Computed values

norsethite barium magnesium carbonate (R-3c), chlorine-on-oxygen substitution (Cl_O) / r2SCAN with HSE06 band edges (remark: further charges may be stable) / 0–0 transition energy for hole capture starting from charge state 0: 3.49 eV / structural relaxation energy after a defect of charge 0 captures a hole: 2.78 eV / avg. phonon energy (h⁺ capture at q = 0): 65 meV / Huang–Rhys factor (lower bound) for hole capture in the 0 charge state: 42.7 / classical NMP hole-capture barrier (initial charge state 0): 0.05 eV
LiNbO3-type zinc metatitanate (R3c), hydrogen interstitial defect (H_i) / r2SCAN with HSE06 band edges / 0–0 transition energy for hole capture starting from charge state 0: 3.84 eV / structural relaxation energy after a defect of charge 0 captures a hole: 0.74 eV / avg. phonon energy (h⁺ capture at q = 0): 80 meV / Huang–Rhys factor (lower bound) for hole capture in the 0 charge state: 9.2 / classical NMP hole-capture barrier (initial charge state 0): 3.24 eV / photoluminescence peak energy for radiative recombination of a valence-band hole with the defect in charge state 0: 3.10 eV